Calculated properties

Crystal & System & Theory & Remark & Energy gain per atom on clustering of isolated adatoms (positive if clustering is favorable) [eV] & Dissociation energy for loss of one atom as an isolated adatom [eV] \\
\hline
adsorbed copper cluster of 6 atoms on clean InP(110) & lowest form found, unreacted with the surface & r2SCAN+rVV10 & this method missed its lab check; an atom lies within the surface; may include a change of the surface itself; includes the cost of raising sunken adatoms to the surface; rests on an intact structure that is metastable against reacting with the surface & 0.50 & 0.50 \\